{"compound": "N in place of one Ta atom 3.7 Å below the N-terminated ε-TaN(10-11) surface", "system": "N relaxes off the site", "method": "rev-vdW-DF2", "remark": "this method missed its lab check on pure metals; metastable, as a structure with a displaced host atom lies over 1 eV lower", "substitution energy of N for Ta (N referenced to gas-phase NH3 minus 3/2 H2, Ta to solid Ta) [eV]": 6.82}
{"compound": "gas-phase silyl group transfer between Ti(CH3)Cl3 and Si2H6 producing Ti(SiH3)(CH3)Cl2 and SiH3Cl", "method": "r2SCAN-D4//ωB97X-D3(BJ)", "remark": "not checked against measurements", "298 K activation enthalpy for the singlet channel measured from the separated-reactant asymptote [kJ/mol]": 170.3}
{"compound": "(0001)-oriented α-Al2O3 with a hydroxylated surface, 15.3 bridge-bonded OH per nm²", "system": "reaction O-H* + (O)2MoCl3* → (O)3MoCl2* + HCl (later ligand exchange; following O-H* + MoCl5 → O-MoCl4* + HCl and then O-H* + O-MoCl4* → (O)2MoCl3* + HCl; the grafted Mo is bonded to two O and one OH of the surface), 1.37 nm² cell", "method": "r2SCAN+rVV10", "remark": "the initial surface has a lower form", "change in zero-point energy on reaction to the separated products [eV]": -0.16}
{"compound": "reconstructed hydroxylated hexagonal La2O3(0001) (OH-terminated) with 2.5 OH/nm² replaced by Br", "system": "reaction OH(surface) + 1/2 Br2(g) → Br(surface) + 1/2 O2(g) + 1/2 H2(g), 1.20 nm² cell", "method": "RPBE//r2SCAN+rVV10", "remark": "not checked against measurements; a rebuilt layer, which a real surface needn't reach", "ΔE_r averaged over coverage from 0 to this value [eV]": 0.94}